Computed values

crystal, symmetry, method, reflectance at 450 nm [%], reflectance at 550 nm [%], reflectance at 633 nm [%], reflectance at 650 nm [%]
MgAg5Zn6, "Immm, orthorhombic", r²SCAN, 72, 72, 74, 74
BaTiTe3, "C2221, orthorhombic", r2SCAN+rVV10, 33, 34, 35, 35
TiCo2Zn, "Fm-3m, cubic", r²SCAN, 54, 50, 51, 51
MoCrGa, I4mm, r²SCAN, 52, 56, 56, 56
LaAu2GeSi, "I4mm, tetragonal", r²SCAN, 53, 54, 51, 51
MoPd5Au4, P4/mmm, r²SCAN, 57, 60, 65, 65
Pd5Si, "Cm, monoclinic", r²SCAN, 51, 56, 61, 62
Y2PtGe, "P21/m, monoclinic", r²SCAN, 41, 52, 52, 52
Pd8SnBi2, "Immm, orthorhombic", r²SCAN, 55, 59, 62, 62
AgAl, "P-6m2, hexagonal", r²SCAN, 77, 74, 71, 71
HfPd6Cu, P4/mmm, r²SCAN, 59, 55, 48, 48
La2MgAu3Zn4, P-4m2, r²SCAN, 48, 59, 63, 65
Mg3Rh2Ag2, "Cmmm, orthorhombic", r²SCAN, 54, 62, 66, 66
Ca2MgZnBi4, "I-4m2, tetragonal", r2SCAN+rVV10, 57, 43, 36, 35
La3CuAl3, "C2/m, monoclinic", r²SCAN, 60, 61, 59, 59
Y2NiIr3, "R-3m, rhombohedral", r²SCAN, 58, 57, 63, 65
Ba2Rh2Sn, C2/c, r²SCAN, 46, 50, 53, 53
La6P3TeS2, C2/m, r2SCAN+rVV10, 27, 23, 15, 13
Y3RhIr2Zn2Sn, "Amm2, orthorhombic", r²SCAN, 52, 51, 53, 55
Sr3Ag9In2, "Immm, orthorhombic", r²SCAN, 70, 74, 74, 75
SrIrGa3, "I4mm, tetragonal", r²SCAN, 52, 67, 71, 72
PdPt4S8, R-3m, r²SCAN, 42, 41, 38, 38
YPt2In7, "I4/mmm, tetragonal", r²SCAN, 57, 63, 61, 61
Zr5Rh6Zn, "Immm, orthorhombic", r²SCAN, 42, 40, 42, 44
Y2ScNi, "Pnma, orthorhombic", r²SCAN, 53, 51, 52, 52
Pd3Au4Bi, Immm, r²SCAN, 52, 55, 60, 61
Y6BiSb3Te2, "C2/m, monoclinic", r2SCAN+rVV10, 37, 35, 31, 31
YMgAuGa, F-43m, r²SCAN, 59, 61, 56, 55
BaMg3Pt, "Pm-3m, cubic", r²SCAN, 52, 47, 43, 42
La3NiPd2Sn3, "P-62m, hexagonal", r²SCAN, 50, 49, 51, 52
LaRuIn4, "Pmma, orthorhombic", r²SCAN, 50, 52, 56, 56
Y8Sb3AsTe4, "R-3m, rhombohedral", r2SCAN+rVV10, 33, 29, 24, 23